First-principles data

compound & space group & system & theory & remark & O 1s XPS chemical shift vs. the equivalent site in the defect-free crystal [eV] & ΔEB(O 1s) relative to the perfect-crystal O site average [eV] \\
\hline
HfZrO4 & Pc & hafnium-site gallium, polar orthorhombic phase, Hf and Zr in alternate (001) planes, charge -1, atom: O with 1 Hf at 2.03 Å and 2 Zr at 2.03 to 2.14 Å, 2.7 Å from the defect & PBEsol ΔSCF on r2SCAN geometries & such values missed their lab check & -0.61 & -0.38 \\